Computed values

A C atom (in C6H18N3Ti; bonded to 3 H and N; one of 6 alike) of the adsorbed product of the step Ti(NMe2)4 → Ti(NMe2)3* + NMe2* on bare Cu(111) surface (surface coverage 1.14 nm⁻²) was studied in PBEsol ΔSCF on r2SCAN+rVV10 geometries (remark: its lab check passed, but had no case like this; the product may have lower forms), where its C 1s binding energy (referenced to the Fermi level, calibrated to one measured line) equals 285.45 eV.

Within PBEsol ΔSCF on r2SCAN+rVV10 geometries, a C atom (bonded to 2 H, C and Si) of intact adsorbed Si(nPr)Cl3 on clean TiN(100) (surface coverage 0.86 nm⁻²) (remark: its lab check passed, but had no case like this; at best metastable, as a reacted form is lower; a bond of the surface opens; the hole is probably overscreened in this small cell) is found to have a C 1s binding energy (referenced to the Fermi level, calibrated to one measured line) of 285.04 eV.